DFT results

- N-terminated rock-salt TaN(111) / MnP-type NiSi(010) junction, bottom-up sequence, lattice matching 10:3 (surface cells), largest strain 1.7%, in-plane rotation of close-packed rows 7° per successive crystal: DFT (PBEsol) (remark: the same calculation in r2SCAN missed its lab check; an idealized interface; a layer is distorted or partly rebuilt; counted to the lower form of the bare face) work of adhesion (between the lower TaN and the upper NiSi) 1.81 J/m²
- Ta4N5 (I4/m), Sb on Ta's site: PBEsol on r²SCAN geometries (remark: not checked against measurements) solution energy (against bulk Sb and bulk Ta) 6.64 eV
- indium gallium oxide (amorphous, 1 In per 2 Ga), O atom (bonded to 3 Ga at 1.86 to 2.03 Å), pristine, quenched model 5: HSE06 on r²SCAN geometries (remark: such values missed their lab check; a learned potential made the glass) quadrupole coupling C_Q of ¹⁷O 5.95 MHz
- the reaction HCOOH* → HCOO* + H* on Rh(211) precovered with 1.7 (MeCp) per nm², 1.78 nm² cell: optB88-vdW//rev-vdW-DF2 (remark: the same calculation in rev-vdW-DF2 missed its lab check on clean surfaces' barriers; the layer has a lower arrangement that the search missed; any barrier to entering the layer is left out) energy of the transition state relative to the gas-phase reactant -0.83 eV
- capacitor stack at 0 V (film: wurtzite AlN (0001), both electrodes: Ru (0001)), 8 cation planes thick, hcp Ru strained to fit the film, abrupt single-domain model, with 1/3 N removed for each outermost cation at its top interface, polarized toward the top interface: PBEsol on r²SCAN+rVV10 geometries (remark: not checked against measurements; a band edge may be pinned at the Fermi level; sensitive to the k-mesh in the reference capacitor) shift of the top interface's electron barrier from the stoichiometric interface's -2.53 eV
- hydroxyl-covered m-HfO2(-111) with terminal OH at 2.3/nm², bridging OH at 2.3/nm² and H2O at 2.3/nm², C atom (in C8H24N4Ta; bonded to 3 H and N; one of 8 alike) of the adsorbed product of the step O-H* + Ta(NMe2)5 → O-Ta(NMe2)4* + HNMe2, 0.76 nm⁻² coverage: HSE06 ΔSCF on r²SCAN+rVV10 geometries (remark: its lab check passed, but had no case like this; the product may have lower forms) core-level C 1s binding energy (from the vacuum level of the adsorbate-free surface, calibrated to one measured line) 290.06 eV
- Mn diffusion along the coincidence interface of Cu(111) with Mo(110), 10:8 lattice match, 5.3° rotation, strains of 0.3% and -1.7% in Mo: RPBE (remark: the same calculation in r2SCAN missed its lab check; an idealized interface) activation energy including any defect formation (along [-101]) 1.61 eV, activation energy including any defect formation (along [1-21]) 1.61 eV, activation energy in the easiest direction minus the bulk's -0.04 eV, activation energy in the easiest direction minus the bulk's, plus the segregation energy -0.30 eV
- ordered In0.5Al0.5P (P-4m2), substitutional sodium on the aluminum site (Na_Al): DD-RSH-CAM zero phonon line (electron capture at charge -1) 1.62 eV, relaxation energy (electron capture at charge -1) 0.32 eV, mean phonon energy (electron capture at charge -1) 29 meV, lower bound on the Huang Rhys factor (electron capture at charge -1) 11.0, classical barrier to nonradiative capture (electron capture at charge -1) 1.33 eV, emission peak if radiative (electron capture at charge -1) 1.30 eV
- ordered Hf0.5Zr0.5O2 (Pc), gallium-vacancy pair (Ga_Hf–V_O), 2Hf+1Zr-coordinated O site (mean 2.11 Å), net spin polarization 1 μB in the -2 charge state and 0 μB in the -3 charge state: DD-r²SCAN (remark: it has rearranged away from the named sites; the host also self-traps holes; such values missed their lab check) emission width at 0 K (hole capture at charge -3) 0.46 eV
- reaction MoCp(CO)2(NO)* → Mo(CO)2(NO)* + (Cp)* on Mo(321) precovered with 10.8 NH per nm², surface cell area 1.67 nm²: RPBE//rev-vdW-DF2 (remark: the surface itself rearranges; an adsorbed state may be short-lived; it may split as it lands; the barrier may be far too high, as the path may not begin at the reactant's lowest pose; only an estimate, as no saddle converged) activation barrier from the adsorbed reactant 2.99 eV
- beta-trisilicon tetranitride, hafnium-silicon pair (Hf_Si–Si_N), charge -2, spin 1/2, on the N site with 3 Si at a mean 1.74 Å, about C1 symmetry, nucleus: Si with 3 N at 1.75 to 1.87 Å and 1 Si at 2.46 Å, 2.46 Å from the atom with the most spin: HSE06 hybrid DFT net spin on the atom (in its Voronoi cell) 0.008 electrons, net s spin on the atom (in its PAW sphere) -0.001 electrons, net p spin on the atom (in its PAW sphere) -0.001 electrons
- gas-phase ligand exchange Ni(EtCp)2 + AlCl3 → Ni(EtCp)Cl + Al(EtCp)Cl2: ωB97M-V//ωB97X-D3(BJ) Eckart tunneling factor at the highest transition state (100 °C) 1, Eckart tunneling factor at the highest transition state (200 °C) 1, Eckart tunneling factor at the highest transition state (300 °C) 1, Eckart tunneling factor at the highest transition state (400 °C) 1
- elemental ruthenium (P63/mmc), Ti_Ru + O_i defect complex, 96-site cell, 1.83 Å separation, no common host neighbours, O with 3 Ru neighbours: RPBE on rescaled r²SCAN geometries (remark: not checked against measurements) binding energy (positive if they attract) 0.984 eV
- reaction Hf(N(CH3)2)4(NH2)* → Hf(HN(CH3)2)(N(CH3)2)3(NH)* on Hf/N-terminated HfN(100): r²SCAN+rVV10//rev-vdW-DF2 (remark: this method puts whole depositions too far uphill) reaction energy (each species adsorbed separately) 0.14 eV
- wolfram (Im-3m), step running along the [-111] direction on the (211) facet, vicinal model: unreconstructed (523), single-height steps, terrace width = 11.2 Å: r²SCAN+rVV10 on rescaled PBEsol geometries (remark: this method missed its lab check; not converged with the slab's thickness or the k-mesh) step formation energy per period 202 meV, step formation energy per length 73.6 meV/Å
- BH2N(C(CH3)(NCH(CH3)2))(CH(CH3)2)(ads) on Cu(111): r²SCAN+rVV10//rev-vdW-DF2 (remark: the same calculation in rev-vdW-DF2 missed its lab check on binding energies; a lower, chelated state may have been missed) harmonic free energy of adsorption at 10 Pa (200 °C) -0.10 eV, harmonic free energy of adsorption at 10 Pa (300 °C) 0.21 eV